DFT results

- O interstitial near the amorphous HfO₂/amorphous In₂O₃ interface, charge-dependent bonding (+2: 1 Hf + 2 O, -2: 3 Hf), 0.3 Å within a-HfO₂ from interface 2: r²SCAN (remark: one site in one model; a metastable level in HSE06; the glass itself may hold the carrier; includes a wider rearrangement of the stack; not converged with the cell's size; its depth differs with its charge; the same calculation in HSE06 missed its lab check) (-1/-2) charge transition level above the a-In₂O₃ VBM 0.91 eV